Computed values

Formula & Symmetry & Case & Method & Remark & Result & expt. \\
\hline
rutile-type CaBr2 & P42/mnm & (001) surface, 4.4 Å film & GGA-PBE & - & VBM depth below vacuum 7.3 eV & - \\
hexagonal yttrium(III) oxide(0001) surface & P-3m1 & 5.8 Å thick & r²SCAN & doubtful: it includes the strain energy of another functional's geometry & surface energy 0.9 J/m2 & Y2O3 (cubic, Ia-3): mean surface energy = 1.66 J/m² (surface enthalpy) \\